DFT results

PBEsol gives a sheet of Nb2W2S4Te3Se a mixing energy relative to isostructural NbWS2Se2 and NbWS2Te2 sheets of 2.348 meV/atom.

MACE-MPA-0 (machine-learned potential) predicts that a freestanding sheet of ordered NbWS2Te0.5Se1.5 has a mixing energy relative to isostructural NbWS2Se2 and NbWS2Te2 sheets of -2.309 meV/atom.